Calculated properties

formula, case, method, remark, C_Q(¹¹⁵In) [MHz]
reduced-density amorphous InGaZnO4 (ρ = 5.24 g cm⁻³), "In atom (bonded to 5 O at 2.04 to 2.29 Å), defect-free quenched configuration #3", r2SCAN with semicore states, "such values missed their lab check, which had only other elements; a learned potential made the glass; the sign means little, as η is near 1", 156